Sc in place of Al paired with Sc in place of Al at the 180° domain wall on (10-10) in wurtzite AlN, the zigzag inversion boundary IDB*, charge 0, defect at (0.333, 0.667, 0) and (-0.667, -0.333, 0) of the non-polar parent's cell, one defect per 93 Å² of wall, wall moving held flat
functional: HSE06 on r2SCAN+rVV10 geometries
remark: not checked against measurements
overall DW propagation barrier across the defect site (easier direction): 3.142 eV
overall barrier to wall passage through the defect, higher-barrier direction: 3.208 eV
barrier to domain-wall motion in the defect-free reference, same wall area: 3.071 eV